Compound  Case  Theory  Remark  Nuclear quadrupole coupling constant C_Q of ¹⁷O [MHz]
amorphous In-Ga-O with In:Ga = 3:1  O atom (bonded to 3 In; 3.45 Å from the defect) at interstitial H (charge -1; as a hydroxyl; nearest metals Ga at 2.3 Å, Ga at 2.4 Å, In at 2.8 Å, In at 3.0 Å and In at 3.1 Å)  LAK on r2SCAN geometries  such values missed their lab check; a learned potential made the glass; it may ionize in a larger cell; metals trap two of the electrons, and in HSE06 such forms are almost never as stable as charge +1  4.61